We ran HSE06 hybrid DFT on a (100)-oriented surface of FeCo8 (space group I4/mmm) (14.8 Å thin film) (remark: doubtful: the run may have ended in a false, metastable or unconverged electronic or spin state) and found that its density of states within about 0.2 eV of the Fermi level is 0.261 states/eV per atom, its spin polarisation near the Fermi level is -6.23 % and its largest spin moment on one atom is 3.289 μB.
We ran PET-OMat-S (machine-learned potential) on V12GeAs3 (space group Fm-3) and found that its shear modulus (Hill average) is 80.58 GPa, its Young's modulus (Hill average) is 208.3 GPa, its highest zone-centre vibration of the computed cell is 271.4 cm⁻¹, its energy of mixing from V3Ge and V3As in the Pm-3n structure is -6.165 meV/atom, its Poisson's ratio (Hill average) is 0.292 and its longitudinal speed of sound in a polycrystal is 6.228 km/s.
We ran PBEsol+DMFT on the Va_O^{×} defect (4-fold site) in BaCo2P2O8 (space group R-3) (supercell size: 52 atoms) and found that its largest lasting moment of a d shell in the paramagnet is 2.874 μB and its largest instantaneous moment of a d shell is 2.896 μB.
When ordered Ga0.2Al0.8As0.8Sb0.2 (space group Cm) is calculated with HSE06 hybrid DFT, the hole mass (harmonic mean over directions) is 0.271 m_e.
We ran optPBE-vdW on a (110)-oriented surface of PdTl2F6 (space group Fm-3m) (12.1 Å thin film) and found that its electron affinity is 5.45 eV.
We ran r2SCAN meta-GGA on the Ag_Cu^{×} defect in AgCuIn4 (space group Cccm) (36-atom host supercell, chemical potentials taken from the elemental phases) and found that its defect formation energy is -0.09 eV.
We ran PET-MAD-S 1.6 (machine-learned potential) on K2Sr2STe2 (space group Immm) and found that its bulk modulus is 24 GPa.
When the Cr_In^{×} defect (6-fold site) in CrIn2Se4 (space group Imma) (28-atom host supercell, chemical potentials taken from the elemental phases) is calculated with r²SCAN+rVV10 (remark: doubtful: it includes the strain energy of another functional's geometry), the defect formation energy is -0.35 eV.